{"formula": "Co diffusion along the coincidence interface of Cu(111) with Si-terminated 3C-SiC(111)", "case": "matched at 13:9 surface cells, rotated by 13.9°, SiC strained by -1.4% and -1.4%", "xc": "PBEsol", "remark": "the same calculation in r2SCAN missed its lab check; an idealized interface", "energy of substitutional Co above the most favourable Co configuration there [eV]": 0.00, "E(Co_Cu + V_Cu pair) − E(most stable Co state there) [eV]": 1.10, "ΔE of the Co interstitial or interstitialcy vs. the most stable Co configuration there [eV]": 1.55}